[r²SCAN] Hf₃TiTa₄Si₉P₃S₄ in P4mm, no. 99: net magnetic moment μ = 0.0 Bohr magnetons per atom
[r2SCAN+D4] V₂O₅ in P6₃/m, no. 176: net magnetic moment μ = 0.0 Bohr magnetons per atom
[r²SCAN] Pa₂O₄F in R3̄m, no. 166: net magnetic moment μ = 0.0 Bohr magnetons per atom
[r2SCAN+rVV10] Hg5Cd5Te2S8 in Pmc21: net magnetic moment μ = 0.0 Bohr magnetons per atom
[r2SCAN+U] Al7VO12 in R3: net magnetic moment μ = 0.0 Bohr magnetons per atom
[GGA-PBEsol] Nb₃Au in P4/nmm, no. 129: net magnetic moment μ = 0.0 Bohr magnetons per atom
[HSE] BeCdSn₂P₄ in I4̄, no. 82: net magnetic moment μ = 0.0 Bohr magnetons per atom
[r²SCAN] Lu3BiS6 in Ia-3: net magnetic moment μ = 0.0 Bohr magnetons per atom
[r²SCAN] Ag₃NbSe₄ in P4̄3m, no. 215: net magnetic moment μ = 0.0 Bohr magnetons per atom
[r2SCAN0] RbCa₂₃BiZr₃O₃₂ in Fmm2, no. 42: net magnetic moment μ = 0.0 Bohr magnetons per atom
[r²SCAN] Li₇CuCo₈C₃₂O₃₂ in P4̄3m, no. 215: net magnetic moment μ = 0.0 Bohr magnetons per atom
[r²SCAN] tetragonal MgMn₂O₄: net magnetic moment μ = 0.0 Bohr magnetons per atom [measured: MgMn2O4 (phase not stated): saturation moment per atom 0.029 μB (4.2 K, approximate)]
[r2SCAN+rVV10] PtTh2N2 in P-3m1: net magnetic moment μ = 0.0 Bohr magnetons per atom
[HSE] Cu₂ZnGeTeS₃ in Cm, no. 8: net magnetic moment μ = 0.0 Bohr magnetons per atom
[r²SCAN] Y₂ScSiC in Cmcm, no. 63: net magnetic moment μ = 0.0 Bohr magnetons per atom
[r²SCAN] CrPO4 in Imma: net magnetic moment μ = 0.0 Bohr magnetons per atom